Calculated properties

When the gas-phase reaction La(SiMe3)Cl2 → LaCl2 + SiMe3 is calculated with PBE0-D3(BJ), the La-Si bond length to the leaving ligand in the reactant is 2.868 Å, the summed Wiberg-Mayer bond order to the departing ligand is 0.82, the relaxed force constant of the cleaved bond, before cleavage is 108 N/m, the total Bader charge of the departing ligand in the reactant complex is -0.50 e and the electronic bond dissociation energy without fragment relaxation is 250 kJ mol⁻¹.